Sn4OF6(001) in No. 19, 8.0 Å slab by DFT-PBEsol => ionization potential 5.84 eV